According to LAK on r2SCAN geometries, a Ga atom (bonded to 4 O; 3.41 Å from the defect) at interstitial H (charge -1; as a hydroxyl; nearest metals Zn at 2.5 Å, Zn at 2.6 Å, Zn at 3.0 Å, Ga at 3.0 Å and Zn at 3.2 Å) in Ga-Zn-O in the amorphous phase (Ga:Zn at. ratio 1:1) (remark: such values missed their lab check; a learned potential made the glass; metals trap two of the electrons; the sign means little, as η is near 1) has a quadrupole interaction constant C_Q of the ⁷¹Ga nucleus of -8.8 MHz. At the r2SCAN+rVV10 level, a gain peak (mostly the symmetric C-H stretch of CH2 bonded to C and Ru) in the infrared difference spectrum (after less before, reacting groups only, field normal to the surface, 20 cm-1 line width) of the step Ru(dmbd)(CO)3 → Ru(dmbd)(CO)2* + CO (dmbd = 2,3-dimethylbutadiene) on β-Si3N4(0001) with 6.0 NH2/nm² and 6.0 NH/nm² (slab model with a cell area of 1.5 nm²) (remark: not checked against measurements; the product may have lower forms) shows an IR intensity gain per cell, expressed as a single line of equal peak height of 27 km/mol. At the HSE06 hybrid DFT level, H_{i}–O_{P} in gallium phosphide (charge +1, spin 1/2, about Cs symmetry, nucleus: P with 4 Ga at 2.35 to 2.36 Å, 5.82 Å from the atom with the most spin, mean of 2 alike) (remark: this charge is never the stable one) shows a Voronoi spin population of the atom of 0.016 electrons, a net s-electron spin within the atom's projector augmented-wave sphere of 0.002 electrons and a site-projected net spin of p character (PAW sphere) of 0.009 electrons. At the PBEsol ΔSCF on r2SCAN geometries level, Mo_{In}–C_{O} in bixbyite indium oxide (charge +3, on the In site with 6 O at 2.18 Å, atom: O with 1 C at 1.34 Å and 2 In at 2.19 to 2.45 Å, 1.3 Å from the defect) (remark: such values missed their lab check; less sure, as charge may have moved towards the hole) shows an O 1s core-electron binding energy shift (ΔCEBE) relative to the pristine lattice of 3.15 eV.